Computed values

Within ωB97M-V//r2SCAN+rVV10, the reaction Ru(chd)(CO)3 → Ru(chd)(CO)2* + CO (neutral ligand's displacement; chd = 1,3-cyclohexadiene) on OH-terminated α-Al2O3(0001) with a bridging-OH coverage of 15.3 per nm² (lateral cell area of 1.37 nm²) (remark: not checked against measurements; a higher saddle may lie on the way; a lower path may exist; the path ends above the lowest product, and the step's own rise may be far lower; the saddle may be that of another motion) is found to have an overall barrier (largest rise from any state to a later one, desorption included) of 1.96 eV.
fcc Ir Σ9 (221)[1-10] symmetrical tilt grain boundary with Co impurity (Γ = 1/0.89 atoms/nm²) was studied in DFT (r2SCAN) (remark: only its sign was checked against measurements), where its Rice-Wang change in the work of separation per solute atom (negative if embrittling) (solute at its most stable site on either fracture surface) equals -0.32 eV and its change in the work of separation per area (solute at its most stable site on either fracture surface) equals -0.06 J/m².
Na interstitial at the perfect screw dislocation in SiC (F-43m, No. 216) (Burgers vector 1/2⟨110⟩, line along ⟨110⟩, core structure: glide set, reconstructed with a double period, one defect per 12.3 Å of line) was studied in DFT (r2SCAN) (remark: this method missed its lab check in Si), where its binding energy to the dislocation (positive if they attract, charge +1) equals 3.60 eV.
An O atom (bonded to 1 Ga and 3 Zn; 3.15 Å from the defect) at an O vacancy (charge 0; the missing O was bonded to 4 Zn; nearest metals Zn at 1.6 Å, Zn at 1.7 Å, Zn at 1.9 Å, Zn at 2.4 Å and Zn at 3.1 Å) in amorphous Ga-Zn-O with Ga:Zn = 1:5 was studied in HSE06 on r2SCAN geometries (remark: such values missed their lab check; a learned potential made the glass; the sign means little, as η is near 1), where its quadrupole coupling C_Q of ¹⁷O equals -2.57 MHz.
Within ωB97M-V//ωB97X-D3(BJ), gaseous BMe2(PMe3) (name: dimethyl(trimethylphosphine)boron) (remark: not checked against measurements; the ion is at best metastable) is found to have an adiabatic electron affinity of -0.31 eV.
cyclo[CH2CH2CH2CH2CH2CH2CH2CH]* → cyclo[CH2CH2CH2CH2CH2CH2CHCH]* + H* on Rh(100) was studied in harmonic transition-state theory on optB88-vdW//rev-vdW-DF2 (remark: the same calculation in rev-vdW-DF2 missed its lab check on barriers), where its log10 of the forward rate constant in s⁻¹ (200 °C) equals 10.6, its log10 of the forward rate constant in s⁻¹ (300 °C) equals 11.0, its log10 of the forward rate constant in s⁻¹ (400 °C) equals 11.3 and its log10 of the backward rate constant in s⁻¹ (300 °C, per site at unit coverages) equals 5.6.
Within CCSD(T)//ωB97X-D3(BJ), the gas-phase dissociative ionization e⁻ + InH2(NMe2) → InH2 + NMe2⁺ (rearranged) + 2 e⁻ (remark: not checked against measurements) is found to have a thermochemical threshold energy at 0 K of 8.55 eV.
Within r2SCAN+rVV10, an O vacancy near the interface of SiO2 on Si0.75Ge0.25(001) strained to Si (5.7 Å into the amorphous SiO2 from interface 1, total charge 0, reaction: Si-Si + HF → Si-F + H-Si) (remark: one path at one site in one model; the reactants have a lower arrangement; not checked against measurements) is found to have an energy of the initial state relative to the neutral site alone and HF in the gas of -0.21 eV.